{"compound": "rhombohedral Ru₃PtAl₄(11-20) slab", "space_group": "R-3m", "system": "10.5 Å thin film", "method": "DFT-HSE06", "calculated energy gap [eV]": 0.0}
{"compound": "rhombohedral Hf₆InN(11-20) slab", "space_group": "R-3", "system": "8.4 Å thin film", "method": "r2SCAN+SOC", "calculated energy gap [eV]": 0.0}
{"compound": "K4Ca4AsP3", "space_group": "I4mm", "method": "DFT-HSE06", "calculated energy gap [eV]": 2.3}
{"compound": "VCrFeSi", "space_group": "F-43m", "method": "DFT-PBEsol", "calculated energy gap [eV]": 0.0}
{"compound": "orthorhombic K₃Na₂I₅", "space_group": "Immm", "method": "DFT-HSE06", "calculated energy gap [eV]": 4.7}
{"compound": "Ca2ScPd3", "space_group": "P4/mmm", "system": "(110) surface, 9.5 Å film", "method": "DFT-r2SCAN", "calculated energy gap [eV]": 0.0}
{"compound": "orthorhombic ZnAlNO(100) slab", "space_group": "Pca2₁", "system": "8.2 Å thin film", "method": "DFT-HSE06", "calculated energy gap [eV]": 3.1}
{"compound": "rhombohedral La₂CSe", "space_group": "R-3m", "method": "DFT-HSE06", "calculated energy gap [eV]": 0.3}
{"compound": "RbCl2", "space_group": "I4/mmm", "system": "(100) surface, 9.0 Å film", "method": "DFT (LDA)", "calculated energy gap [eV]": 2.3}
{"compound": "monoclinic Ba₂Cu₃AgO₄", "space_group": "C2/m", "method": "MVS", "calculated energy gap [eV]": 1.9}
{"compound": "La2IrRhB2N2", "space_group": "P-4m2", "system": "(001) surface, 15.0 Å film", "method": "MGGAC", "calculated energy gap [eV]": 0.0}
{"compound": "CoNiCu₃", "system": "(11-20) thin film, ~7 Å thick, outermost Co replaced by Pt", "method": "DFT-HSE06", "calculated energy gap [eV]": 0.0}
{"compound": "rhombohedral LaPt₄CuGa₂(11-20) slab", "space_group": "R-3m", "system": "10.6 Å thin film", "method": "DFT-HSE06", "calculated energy gap [eV]": 0.0}
{"compound": "monoclinic InMnF₃(100) slab", "space_group": "C2/m", "system": "16.2 Å thin film", "method": "HISS", "remark": "not the ground state", "calculated energy gap [eV]": 3.5}
{"compound": "orthorhombic NaIO₃(100) slab", "space_group": "Pnma", "system": "12.8 Å thin film", "method": "HSEsol", "calculated energy gap [eV]": 5.0}
{"compound": "monoclinic Sc₄AuSe₃(010) slab", "space_group": "P2/c", "system": "7.7 Å thin film", "method": "HISS", "calculated energy gap [eV]": 0.0}
{"compound": "CsHSe", "system": "(100) film, about 10 Å thick (on the ordered crystal's own axes), with Rb for the outermost Cs", "method": "DFT-HSE06", "calculated energy gap [eV]": 3.5}
{"compound": "hexagonal ZrCu₃(0001) slab", "space_group": "P6₃/mmc", "system": "8.4 Å thin film", "method": "DFT-r2SCAN", "calculated energy gap [eV]": 0.0}
{"compound": "monoclinic VNi₂Te₃", "space_group": "P2₁/m", "system": "isolated sheet, 2 layers thick", "method": "HSE06+D3(BJ)", "calculated energy gap [eV]": 0.0}
{"compound": "rhombohedral Sc₃Zr₂N₄(10-11) slab", "space_group": "R-3m", "system": "8.3 Å thin film", "method": "HISS", "calculated energy gap [eV]": 0.0}
{"compound": "ScRu3Sn2", "space_group": "P-3m1", "system": "(10-10) surface, 3.9 Å film", "method": "BEEF-vdW", "calculated energy gap [eV]": 0.0}
{"compound": "monoclinic NbP₄", "space_group": "C2/c", "method": "PBEsol+DMFT", "calculated energy gap [eV]": 0.0}
{"compound": "CuAuSn", "space_group": "I4/mmm", "system": "(100) surface, 4.1 Å film", "method": "r2SCAN+SOC", "calculated energy gap [eV]": 0.0}
{"compound": "tetragonal Sc₅RhGa₄(110) slab", "space_group": "P4/mmm", "system": "4.7 Å thin film", "method": "DFT-HSE06", "calculated energy gap [eV]": 0.0}